Computed values

Compound; Case; Functional; Remark; Bader atomic charge q(C) in the electronic ground state [e]; net Bader charge of the core-ionized carbon atom, core-hole charge included [e]; Core-hole-induced increase in the adsorbate's Bader electron count (overestimates CT); Range of initial-state C 1s core-level shifts among like atoms (max − min) [eV]
trimethylsilylated α-cristobalite SiO2(101) (2.4 OSiMe3/nm², 2.4 OH/nm²); "C atom (bonded to 3 H and Al; one of 2 alike) of intact adsorbed AlMe2(OiPr), surface coverage 0.61 nm⁻²"; r2SCAN on r2SCAN+rVV10 geometries; one of several forms of this termination; -0.62; -1.37; 0.11; 0.33